Computed values

With r²SCAN+rVV10+SOC, we obtain for the (0 1 0) AgW7 surface in Cmmm (4.4 Å film) (remark: doubtful: it includes the strain energy of another functional's geometry) a surface energy σ of 3.22 J/m2.
With optPBE-vdW, we obtain for the (10-10) GaNNb2 surface in P6_3/mmc (10.8 Å film) (remark: doubtful: it includes the strain energy of another functional's geometry) a surface energy σ of 2.37 J/m2.
Calculations on the (1 0 0) Ni2Pd5 surface in I4/mmm (4.0 Å film) with r2SCAN (remark: doubtful: it includes the strain energy of another functional's geometry) yield a surface energy σ of 1.85 J/m2.
With EAM (force field), we obtain for the (11-20) Co4Cu2Ni surface in R-3m (4.9 Å film) a surface energy σ of 2.07 J/m2.
Calculations on the (100) surface of Ti5IrGa2 in I4/mmm (4.5 Å film) with MACE-MPA-0 (machine-learned potential) yield a surface energy σ of 1.58 J/m2.
Calculations on the (1 0 0) Ca2N2Zn surface in I4/mmm (3.6 Å film) with r2SCAN yield a surface energy σ of 1.01 J/m2.
With HSE06, we obtain for the (1 0 1) Ag3Cu surface in P4/nmm (8.4 Å film) (remark: doubtful: it includes the strain energy of another functional's geometry) a surface energy σ of 1.00 J/m2.
Calculations on the (1 1 0) As2BK3 surface in C2/c (6.3 Å film) with r2SCAN yield a surface energy σ of 0.26 J/m2.
With HSE06, we obtain for the (1 0 0) Cu4HfZn4 surface in I4/mmm (8.4 Å film) (remark: doubtful: it includes the strain energy of another functional's geometry) a surface energy σ of 1.41 J/m2.
With HSEsol, we obtain for the (10-10) GaLaNi2 surface in R-3m (12.0 Å film) (remark: doubtful: it includes the strain energy of another functional's geometry) a surface energy σ of 1.66 J/m2.
With PET-OMAD-S (machine-learned potential), we obtain for the (11-20) surface of CuSiAsS in R3m (7.5 Å film) a surface energy σ of 0.59 J/m2.
Calculations on the (0 1 0) GaMg surface in Cmcm (9.8 Å film) with PBEsol yield a surface energy σ of 0.77 J/m2.